First-principles data

beta-Si₃N₄, Pt_{Si} center, charge 0, atom: N with 2 Si at 1.70 to 1.71 Å and 1 Pt at 1.88 Å, 1.9 Å from the defect; r2SCAN ΔSCF (remark: such values missed their lab check); N 1s core-level shift relative to the same site in the perfect crystal -0.19 eV; N 1s core-level binding energy shift relative to the average over N sites in the perfect crystal -0.49 eV; initial-state contribution to the N 1s core-level shift relative to the same site in the perfect crystal 0.85 eV; final-state contribution to the N 1s core-level shift relative to the same site in the perfect crystal -1.04 eV
(101) surface of α-cristobalite SiO₂ with a single-silanol density of 4.9 nm⁻², N atom (in Cl2H2NSi; bonded to 2 H and Si; accepting an H bond from O, donating an H bond to O) of the adsorbed product of the step O-SiCl3* + NH3 → O-SiCl2(NH2)* + HCl (earlier: SiCl4 binds at O-H and loses Cl as HCl), surface concentration Γ = 0.61 nm⁻²; PBEsol ΔSCF on r2SCAN+rVV10 geometries (remark: not checked against measurements; the product may have lower forms); N 1s XPS peak shift in binding energy, referenced to N with 3 bonded H neighbours in NH₃ vapour -0.49 eV